Compound; Case; Method; Remark; C_Q(¹⁷O) [MHz]; Quadrupolar asymmetry
a-InGaZnO4; "O atom (bonded to 1 In and 2 Ga; 2.65 Å from the defect) at interstitial H (charge -1; as H on metal; nearest metals Ga at 1.7 Å, Zn at 1.7 Å, Ga at 3.0 Å, In at 3.3 Å and Ga at 3.4 Å)"; r2SCAN meta-GGA; "such values missed their lab check; a learned potential made the glass; the structure isn't a minimum in HSE06; usually not the lowest form at this charge"; 3.60; 0.15